First-principles data

| Crystal | System | Method | Remark | Result |
|---|---|---|---|---|
| H/Ge(100)-(2×1) at 1 ML coverage (one H on each dimerized Ge) | band of the rock of CH3 bonded to Si (mixed with the antisymmetric Si-C stretch of CH3 bonded to Si; the 3rd highest in wavenumber of 3 such; 3 modes per cell) at the reacting site after the step Ge-H* + SiMe3(NMe2) → Ge-SiMe3* + HNMe2, slab model with a cell area of 1.3 nm² | PBEsol | not checked against measurements; the product may have lower forms | out-of-plane IR intensity per cell 0.2 km/mol |
| clean, 2×1-reconstructed (001) face of silicon | band of the rock of PH2 bonded to Si (one mode per cell) at the reacting site after the step PH3(g) → PH2* + H* (at the two atoms of one dimer (bare Si and bare C)), slab model with a cell area of 2.4 nm² | rev-vdW-DF2 | not checked against measurements; the product may have lower forms | out-of-plane IR intensity per cell 0.1 km/mol |
| α-cristobalite SiO2(101) with 4.9 OCH3 per nm² | band of the antisymmetric deformation of CH3 bonded to O (mixed with the umbrella of CH3 bonded to O; 16 modes per cell), 1.6 nm² cell | r2SCAN+rVV10 | not checked against measurements | out-of-plane IR intensity per cell 35 km/mol |
| β-Si$_3$N$_4$(0001) with NH$_2$ and NH coverages of 6.0 and 6.0 nm⁻² | band of the antisymmetric Si-N stretch of NH bonded to two Si (one mode per cell) at the reacting site after the step N-H* + SiMe3(NMe2) → N-SiMe2(NMe2)* + CH4, slab model with a cell area of 1.5 nm² | r2SCAN+rVV10 | not checked against measurements; the product may have lower forms | out-of-plane IR intensity per cell 130 km/mol |
| Co(0001) (clean) | band of the skeletal bend at S bonded to C and three Co (mixed with the Co-S stretch of S bonded to C and three Co; skeletal bend at Co bonded to 9 Co and S; one mode per cell) at the reacting site after the step EtSH → SEt* + H* (EtSH dissociates at a bond to H), slab model with a cell area of 0.8 nm² | PBEsol | not checked against measurements; the product may have lower forms | out-of-plane IR intensity per cell 0.1 km/mol |
| hydroxylated (0001) surface of α-Al$_2$O$_3$ at a bridging OH coverage of 15.3 nm⁻² | band of the bend of OH bonded to two Al (the 3rd highest in wavenumber of 4 such; 2 modes per cell) at the reacting site after the step O-H* + Hf(MeCp)2Me(OMe) → O-Hf(MeCp)2(OMe)* + CH4, slab model with a cell area of 1.4 nm² | PBEsol | not checked against measurements; the product may have lower forms; less sure, as it couples to atoms that were held; rough, from few k-points | absolute IR intensity A per cell (E ∥ surface, both directions summed) 450 km/mol |
| AlN(10$\bar{1}$0) surface with each top-layer Al capped by one NH$_2$ and each top-layer N by one H | band of the rock of NH2 bonded to Al (mixed with the wag of NH2 bonded to Al; the higher in wavenumber of 2 such; one mode per cell) at the reacting site after the step N-H* + HfCl4 → N-HfCl3* + HCl, slab model with a cell area of 0.9 nm² | rev-vdW-DF2 | not checked against measurements; the product may have lower forms | out-of-plane IR intensity per cell 1.6 km/mol |
| hydroxylated monoclinic HfO$_2$($\bar{1}$11) slab carrying 2.3 bridging and 2.3 terminal OH groups per square nanometer | band of the Hf-Cl stretch of Cl bonded to Hf (one mode per cell) at the reacting site after the step (O)2HfCl2* + H2O → (O)2HfCl(OH)* + HCl (earlier: HfCl4 binds at O-H and loses Cl as HCl, then the grafted group loses Cl as HCl to another O-H), slab model with a cell area of 1.3 nm² | PBEsol | not checked against measurements; the product may have lower forms; less sure, as it couples to atoms that were held; rough, from few k-points | absolute IR intensity A per cell (E ∥ surface, both directions summed) 200 km/mol |